Task: estimate the DD-r2SCAN result for the N-vacancy pair (N(O)–Va(Zn)) in GaInO₄Zn (space group P2/m, monoclinic) (cation-ordered structure, O site coordinated by 2 Ga + 2 Zn (mean distance 1.99 Å), total magnetic moment 2 μB for q = +1 and 1 μB for q = 0) (remark: one charge is never the lowest (negative U); such values missed their lab check).
Answer: reorganization energy in charge state +1, from the optimized geometry of charge state 0 1.46 eV, S_HR in charge state +1, from the geometry of charge state 0 40, effective phonon energy at charge +1, +1/0 configuration coordinate 33 meV, reorganization energy in charge state 0, from the optimized geometry of charge state +1 1.52 eV, S_HR in charge state 0, from the geometry of charge state +1 39 and effective phonon energy at charge 0, +1/0 configuration coordinate 36 meV

Q: What does HSE06 give for the In-F pair (In(Ga)–Fᵢ) in wurtzite GaN (charge 0, spin 1/2, about C1 symmetry, nucleus: Ga with 4 N at 1.90 to 1.93 Å, 1.9 Å from the atom with the most spin) (remark: this charge is never the stable one; the isotropic part lacks core polarization)?
A: The ⁶⁹Ga A-tensor eigenvalue of least magnitude is -103 MHz, the middle principal value of A(⁶⁹Ga) by magnitude is -107 MHz and the ⁶⁹Ga principal hyperfine coupling constant (largest in magnitude) is -110 MHz.

Task: estimate the HSE06 (partly with r2SCAN force constants) + T-matrix and Boltzmann transport result for C incorporated on the Zn sublattice in zinc-blende SeZn (space group F4̄3m, cubic) (neutral point defects, number density 1·10²⁰ cm⁻³) (remark: the same calculation in r2SCAN missed its lab check; from a small supercell, whose images affect the defect strongly).
Answer: lattice thermal conductivity reduction at 300 K 51 % and defect-induced thermal resistivity at 300 K 59 m K/kW

Task: estimate the r2SCAN result for an O atom (bonded to 2 In and 2 Zn at 2.00 to 2.23 Å) in amorphous In-Zn oxide (In:Zn = 2:1) (defect-free, quenched sample 3) (remark: such values missed their lab check; a learned potential made the glass; the sign means little, as η is near 1).
Answer: electric quadrupole coupling constant C_Q of the O-17 nucleus -1.29 MHz and EFG asymmetry parameter η 0.94

Q: What does RPBE//rev-vdW-DF2 give for the elementary step cyclo[CH₂CH₂CHCHCH]* → c-C5H6* + H* on RuAl(110) (Al/Ru termination)?
A: The energy barrier for the surface reaction from the adsorbed initial state is 0.23 eV.

Q: What does binary-encounter-Bethe (BEB) theory on G0W0 levels//ωB97X-D3(BJ) give for gaseous Ga(PH3) (name: (phosphine)gallium) (remark: not checked against measurements)?
A: The electron-impact ionization rate constant (Maxwellian EEDF, T_e = 2 eV) is 2.6e-15 m³/s, the electron-impact ionization rate constant (Maxwellian EEDF, T_e = 3 eV) is 9.4e-15 m³/s, the electron-impact ionization rate constant (Maxwellian EEDF, T_e = 5 eV) is 3.2e-14 m³/s and the electron-impact ionization rate constant (Maxwellian EEDF, T_e = 10 eV) is 1.1e-13 m³/s.

Q: What does DD-r2SCAN give for the F-Lu pair (F(O)–Lu(Hf)) in monoclinic HfO₂ (space group P2₁/c, monoclinic) (O site with Hf coordination number 3 and average bond distance 2.08 Å, supercell moment 1 μB for charge +1, 0 μB for charge 0) (remark: the host itself traps this carrier about as well)?
A: The ε(+/0) − E_v is 0.71 eV and the E_c − ε(+/0) is 5.87 eV.

Q: What does transition-state theory on r2SCAN+rVV10 give for the reaction Si-O + NH3 → Si-NH2 + H-O of one molecule with one Si-O bond in densified form of amorphous SiO₂ (single reaction site picked for a low TS: breaking bond 1.64 Å, first shell of attacked Si 4 O, first shell of leaving O 2 Si, angle at leaving atom 122°) (remark: not checked against measurements; the glass is a bond-switching model; may be several orders of magnitude too high; no tunnelling or back reaction)?
A: The common logarithm of the rate constant in s⁻¹ at T = 25 °C, given a molecule neighboring the bond is -0.8 and the reaction rate per bond at 25 °C in equilibrium with a gas reservoir at 1 bar (log10 of the value in s⁻¹) is -4.0.

Task: estimate the r2SCAN on r2SCAN+rVV10 geometries result for a surface O atom (bonded to H and 2 La, and to C of the adsorbate; donating an H bond to O; 0.1 Å above the adsorbate-free surface's top heavy atom) beside intact adsorbed HCOOH on hydroxylated hexagonal La2O3(0001), with 10.0 OH per nm² (coverage 0.83 per nm²) (remark: one of several forms of this termination; the surface is metastable, as it has a lower form; at best metastable, as a reacted form is lower; a bond of the surface opens; a little less sure, as it converged slowly).
Answer: atoms-in-molecules (AIM) charge on O with the core vacancy present and its charge counted -0.77 e

Task: estimate the RPBE result for a dangling orbital on arsenic back-bonded to two Ga atoms close to where Al₂O₃ meets the As-terminated (001) face of GaAs (0.7 Å into the GaAs from interface 1, the upper As-terminated (001) face of GaAs against Al2O3, total charge 0, reaction: among the atoms of As-H + HF, a step that breaks As-H and F-H and forms As-As and H-H) (remark: one path at one site in one model; a more direct path may be much lower; a doubtful saddle; no saddle lies above both ends; not checked against measurements).
Answer: reverse barrier 1.50 eV

Task: estimate the HSE06 result for B at an interstitial site in ceria (CeO₂).
Answer: closest boron–oxygen distance, charge state +3 1.36 Å, closest boron–oxygen distance, charge state +2 1.36 Å and closest boron–oxygen distance, charge state +1 1.35 Å

Task: estimate the BEEF-vdW on rev-vdW-DF2 geometries result for an ordered monolayer of C6H6O (R-OH → RO* + ½ H2, R = phenyl) on clean aluminum (111) surface (Γ = 3.63 molecules nm⁻², 1/cell) (remark: this kind of calculation missed its lab check; such changes were mostly too negative; a thicker slab binds a little more weakly).
Answer: work function change upon coating 0.54 eV

Q: What does HSE06 on r2SCAN+rVV10 geometries give for monoclinic (P21/c) Hf0.5Zr0.5O2 with Sn on 6.25% of the cation sites (clamped to the polar phase's (001) plane at -2% biaxial strain, in its own lowest orientation, one quasi-random Hf15Zr15Sn2O64 cell) (remark: not checked against measurements)?
A: The energy above the polar Pca2_1 film is -51.0 meV per formula unit.

Q: What does r2SCAN give for an O atom (bonded to 4 In; 2.47 Å from the defect) at an O vacancy (charge +2; the missing O was bonded to 3 In and 1 Ga; nearest metals In at 2.1 Å, Ga at 2.2 Å, In at 2.3 Å, In at 2.6 Å and Ga at 3.4 Å) in a-InGaO (In:Ga = 1:1) (remark: such values missed their lab check; a learned potential made the glass)?
A: The electric quadrupole coupling constant C_Q of the O-17 nucleus is 3.33 MHz and the EFG asymmetry parameter η is 0.29.

Task: estimate the r2SCAN on r2SCAN+rVV10 geometries result for the reaction Si-O + HBr → Si-Br + H-O of one molecule with one Si-O bond in x = 1.75 composition of a-SiOₓ modeled by Si₄₀O₇₀ (one Si–O–Si linkage of 129° picked for low TS energy, reacting bond 1.63 Å, with 3 O and 1 Si on the attacked Si and 2 Si on the leaving O) (remark: barely checked against measurements; the glass is a bond-switching model; probably about 0.2 eV too low, to judge by coupled cluster on molecules; the highest of 2 saddles).
Answer: reaction barrier measured from the free molecule and the empty glass 0.89 eV and energy barrier relative to the most stable pre-reaction complex at the bond 1.00 eV

Task: estimate the ωB97M-V/SMD//B3LYP-D4 result for the 2HF-mediated cleavage of the Si–N bond in the SiO_xN_y cluster Si(OSiH₃)(NH₂)₂–NHSiH₃ in aqueous solution (3 more waters included explicitly, 1 mol dm⁻³ etchant with its components already associated, proceeds associatively) (remark: this method missed its lab check).
Answer: electronic energy of the product complex relative to the isolated reactants -230.9 kJ/mol